{"formula": "bare monoclinic HfO2(-111)", "case": "surface O atom (bonded to 2 Hf, and to Mo of the adsorbate; 0.2 Å above the adsorbate-free surface's top heavy atom) beside the adsorbed product of the step MoO2Cl2 → MoO2Cl* + Cl*, coverage 0.76 per nm²", "xc": "r2SCAN+rVV10", "remark": "the product may have lower forms", "length of the shortest oxygen–hafnium bond [Å]": 2.29, "length of the longest oxygen–hafnium bond [Å]": 2.38, "substrate–adsorbate bond distance d(O–Mo) [Å]": 1.84}